Calculated properties

* bare (111)-oriented palladium surface, surface Pd atom (bonded to 9 Pd, and to S of the adsorbate; 0.1 Å above the adsorbate-free surface's top heavy atom; one of 2 alike) beside intact adsorbed EtSH, coverage 0.95 per nm²: RPBE ΔSCF on r2SCAN+rVV10 geometries (remark: its lab check passed, but had no case like this) binding energy of the Pd 3d5/2 photoemission line (zero at the Fermi level, calibrated using one measured line) 335.33 eV, ΔE_B(Pd 3d5/2) relative to the substrate line 0.24 eV